Simulation summary

Within optB88-vdW//r²SCAN+rVV10, the reaction BuSH → SBu* + H* (by S-H scission, opening one of the surface's Si-N bonds; BuSH = butanethiol) on β-Si₃N₄(0001) slab carrying 6.0 OH and 6.0 NH surface groups per nm² (1.50 nm² cell) (remark: r2SCAN+rVV10 missed its lab check on barriers; a higher saddle may lie on the way; a lower path may exist; the slab has a lower form) is found to have an activation energy Ea referenced to the adsorbed state of 2.41 eV and an ETS − E(separated reactants) of 1.70 eV.

Within PBE0-D3(BJ) on r²SCAN+rVV10 geometries, the reaction P-O + H2 → P-H + H-O of one molecule with one P-O bond in borophosphosilicate glass (Si₂₈B₆P₄O₇₅, B:P:Si = 3:2:14) (at the bond with the lowest transition state found) (remark: barely checked against measurements; the glass is a bond-switching model; probably about 0.2 eV too low, to judge by coupled cluster on molecules; a higher saddle may lie on the way; the H passes by way of another atom) is found to have an activation energy relative to the molecule's lowest-energy state next to the bond of 0.98 eV.

The reaction Si3H8(g) + H* → Si2H5* + SiH4(g) (exchange with a surface group; the molecule's Si atom gives one of its own H atoms to the leaving group, and takes the surface's) at a surface Si atom on hydrogen-passivated silicon (111) surface (1.15 nm² cell) was studied in HSE06-D3(BJ)//r²SCAN+rVV10 with a CCSD(T) cluster correction (remark: not checked against measurements; the saddle covers only part of the step), where its forward barrier from the adsorbed state equals 1.79 eV, its relative energy of the TS (separated reactants = 0) equals 1.36 eV, its back-reaction barrier from the surface-bound products equals 2.11 eV and its maximum rise in energy from any state to a later one on the full reaction and desorption profile equals 1.79 eV.

Within r²SCAN+rVV10, the reaction N-H* + AlCl3 → N-AlCl2* + HCl (first ligand exchange) on (101) face of low cristobalite (SiO₂) carrying 4.9 NH₂ per nm² (1.63 nm² cell) (remark: this method missed its lab check on barriers; a higher saddle may lie on the way; the surface is metastable, as it has a lower form) is found to have an Ea (relative to the adsorbed state) of 1.11 eV, a saddle-point energy relative to the separated reactants of -1.23 eV, a reverse barrier height with respect to the products in their adsorbed state of 0.19 eV and a maximum uphill energy along the full pathway through desorption, from any state to any later one of 1.43 eV.

Within rev-vdW-DF2//r²SCAN+rVV10, the ligand transfer F* + TiCl4 → Cl* + TiFCl3, which hands Cl to a top Al atom (originally bonded to 6 F) on α-AlF₃(01-12) at its sixfold-coordinated site (1.92 nm² cell) (remark: r2SCAN+rVV10 missed its lab check on barriers; a higher saddle may lie on the way; a lower path may exist) is found to have an activation energy Ea, referenced to the adsorbed state of 1.28 eV, a transition-state energy vs. reactants at infinite separation of 0.06 eV, an energy barrier of the back reaction from the adsorbed products of 0.78 eV and an effective activation energy Ea,eff (largest uphill climb from any state to a later one, desorption included) of 1.36 eV.

The reaction [C2H6N]* + Ru(EtCp)(dmpd) → dmpd* + [C2H6N]Ru(EtCp) (Ru(EtCp)(dmpd) = (2,4-dimethylpentadienyl)(ethylcyclopentadienyl)ruthenium) at a full inhibitor layer of bis(dimethylamino)dimethylsilane (bound by SiMe2(NMe2)2 → SiC4H12N* + C2H6N*; 1.1 per nm²) on clean TiN (100) facet (1.78 nm² cell) was studied in optB88-vdW//r²SCAN+rVV10 (remark: not checked against measurements; a higher saddle may lie on the way; a structure isn't fully relaxed; from a constrained structure, not a true saddle; its electronic state is in doubt; the true top may be higher), where its activation energy Ea referenced to the adsorbed state equals 3.83 eV.

The reaction Al(CH3)3(g) → Al(CH3)2* + CH3* (dissociative adsorption; Al(CH3)2 goes to the N atom and CH3 to the Al atom) at two bonded surface atoms (bare Al and bare N) on clean (10-10) surface of AlN (1.23 nm² cell) was studied in ωB97M-V//r²SCAN+rVV10 (remark: r2SCAN+rVV10 missed its lab check on barriers), where its Ea (relative to the adsorbed state) equals 0.02 eV, its saddle-point energy relative to the separated reactants equals -3.04 eV and its reverse activation energy equals 0.13 eV.

Within HSE06-D3(BJ)//r²SCAN+rVV10, the reaction SiH2CH3* → SiH(CH3)* + H* (decomposition of an adsorbed fragment; the group's H moves to a surface Ge atom that is three or more bonds from its site, and its Si atom bonds to a surface Ge atom that is two bonds from its site) at the two atoms of one dimer (Ge-SiH2CH3 and Ge-H) on otherwise clean Si(001)-(2×1) with a Ge top layer (2.36 nm² cell) (remark: r2SCAN+rVV10 missed its lab check on barriers; a state with two lone dangling bonds may have a lower, spin-polarized form; the saddle may be that of another motion) is found to have a forward activation energy of 1.55 eV and a reverse activation energy of 1.38 eV.